## Pd(001) deposited on CaF2(110)
r2SCAN+rVV10 results
interface spacing: 2.49 Å

## Ir(111) deposited on ScPO4(100)
r2SCAN+rVV10 results
interface spacing: 2.14 Å

## Ni(111) deposited on ThO2(110)
r2SCAN+rVV10 results
interface spacing: 2.17 Å

## Sr(001) deposited on CaF2(111)
r2SCAN+rVV10 results
interface spacing: 2.41 Å

## Al3Sc(111) deposited on LaOCl(001)
r2SCAN+rVV10 results
interface spacing: 2.88 Å

## NiAl(110) deposited on NaTaO3(010)
r2SCAN+rVV10 results
interface spacing: 2.39 Å

## Pd(001) deposited on quartz-type SiO2(0001)
r2SCAN+rVV10 results
interface spacing: 2.88 Å

## RuAl(110) deposited on HfSiO4(100)
r2SCAN+rVV10 results
interface spacing: 1.83 Å

## Ir(001) on YF3(010) (β-YF3 structure)
r2SCAN+rVV10 results
interface spacing: 2.39 Å

## K(110) deposited on polar orthorhombic hafnia-type HfO2(110)
r2SCAN+rVV10 results
interface spacing: 2.10 Å

## Al(001) deposited on tetragonal zirconia-type HfO2(001)
r2SCAN+rVV10 results
interface spacing: 1.75 Å

## Ti(0001) on ZrSiO4(101) (zircon structure)
r2SCAN+rVV10 results
interface spacing: 1.90 Å

## NiAl(110) on PtCoO2(11−20) (delafossite structure)
r2SCAN+rVV10 results
interface spacing: 1.88 Å

## Zn(0001) deposited on KMgF3(110)
r2SCAN+rVV10 results
interface spacing: 2.48 Å

## Cu3Au(111) on Pb-ended PbTiO3(100) (tetragonal perovskite structure)
r2SCAN+rVV10 results
interface spacing: 2.54 Å

## Y(0001) deposited on CaF2(110)
r2SCAN+rVV10 results
interface spacing: 2.55 Å

## Ag(001) deposited on MgGa2O4(001)
r2SCAN+rVV10 results
interface spacing: 2.48 Å

## Sr(111) deposited on LiNbO3(11−20)
r2SCAN+rVV10 results
interface spacing: 0.75 Å

## Ni(001) deposited on MgCO3(10−14)
r2SCAN+rVV10 results
interface spacing: 2.17 Å